{"formula": "C2H6Hg", "sg": "P2_1/c, no. 14", "case": "shear strain of +3.38% between the [001] and [010] directions", "xc": "r²SCAN+D3(BJ)", "strain energy per atom [meV per atom]": 0.242, "τ_shear [GPa]": 0.212}
{"formula": "CdHg3Zn4Se8", "sg": "P3m1, no. 156", "case": "biaxial ε_∥ = +1.6%, (10-10) plane", "xc": "Stillinger-Weber (force field)", "strain energy per atom [meV per atom]": 3.935, "⟨σ_∥⟩ (tension positive) [GPa]": 1.551}
{"formula": "wurtzite indium arsenide", "sg": "P6_3mc, no. 186", "case": "shear strain of +4.5% between the [0001] and [1-100] directions", "xc": "TM", "strain energy per atom [meV per atom]": 3.422, "τ_shear [GPa]": 0.878}
{"formula": "Zr5Ni4Al", "sg": "P4/m, no. 83", "case": "under uniaxial strain of -1.6% in the [110] direction", "xc": "MACE-MPA-0 (machine-learned potential)", "strain energy per atom [meV per atom]": 1.139, "σ (uniaxial, tension positive) [GPa]": -1.309}
{"formula": "Y2Pt4ZnGa3", "sg": "P-4m2, no. 115", "case": "under uniaxial strain of -3.6% in the [110] direction", "xc": "SevenNet-0 (machine-learned potential)", "strain energy per atom [meV per atom]": 6.227, "σ (uniaxial, tension positive) [GPa]": -3.266}
{"formula": "NaBaCoH6", "sg": "F-43m, no. 216", "case": "shear strain of +2.25% between the [110] and [001] directions", "xc": "r²SCAN", "strain energy per atom [meV per atom]": 0.184, "τ_shear [GPa]": 0.317}
{"formula": "SnSiGeO6", "sg": "P1, no. 1", "case": "biaxial ε_∥ = +2.4%, (010) plane", "xc": "r²SCAN", "strain energy per atom [meV per atom]": 2.339, "⟨σ_∥⟩ (tension positive) [GPa]": 1.361}
{"formula": "PrFeSiGe", "sg": "Amm2, no. 38", "case": "under uniaxial strain of -3% in the [001] direction", "xc": "MACE-MPA-0 (machine-learned potential)", "strain energy per atom [meV per atom]": 6.754, "σ (uniaxial, tension positive) [GPa]": -3.999}
{"formula": "rock-salt YN", "sg": "Fm-3m", "case": "+2% uniaxial strain along [001]", "xc": "r²SCAN", "strain energy per atom [meV per atom]": 5.056, "σ (uniaxial, tension positive) [GPa]": 5.328}
{"formula": "La2CuO4", "sg": "Cmce", "case": "+0.75% shear strain between [001] and [100]", "xc": "SevenNet-0 (machine-learned potential)", "strain energy per atom [meV per atom]": 0.174, "τ_shear [GPa]": 0.531}
{"formula": "NbRuIrCu", "sg": "Pmmm, no. 47", "case": "biaxial ε_∥ = -1.2%, (001) plane", "xc": "PET-OMAD-S (machine-learned potential)", "strain energy per atom [meV per atom]": 3.646, "⟨σ_∥⟩ (tension positive) [GPa]": -3.797}
{"formula": "FePt2Ni", "sg": "P4/mmm", "case": "-0.5% uniaxial strain along [100]", "xc": "MACE-MPA-0 (machine-learned potential)", "strain energy per atom [meV per atom]": 0.189, "σ (uniaxial, tension positive) [GPa]": -0.895}
{"formula": "NiCr2SnO6", "sg": "R3, no. 146", "case": "biaxial ε_∥ = -1.5%, (11-20) plane", "xc": "rigid-ion Morse (force field)", "strain energy per atom [meV per atom]": 5.370, "⟨σ_∥⟩ (tension positive) [GPa]": -5.584}
{"formula": "TiTaIrNi5", "sg": "Pmm2, no. 25", "case": "biaxial ε_∥ = -0.5%, (010) plane", "xc": "PBEsol", "strain energy per atom [meV per atom]": 0.745, "⟨σ_∥⟩ (tension positive) [GPa]": -2.000}
{"formula": "TiNb2", "sg": "Cmcm, no. 63", "case": "biaxial ε_∥ = +1%, (100) plane", "xc": "SevenNet-l3i5 (machine-learned potential)", "strain energy per atom [meV per atom]": 1.181, "⟨σ_∥⟩ (tension positive) [GPa]": 1.046}
{"formula": "SrPd2AsP3", "sg": "Imm2, no. 44", "case": "+1.6% (010) biaxial strain, out-of-plane dimension fixed", "xc": "HSE12s", "strain energy per atom [meV per atom]": 6.956, "⟨σ_∥⟩ (tension positive) [GPa]": 3.288}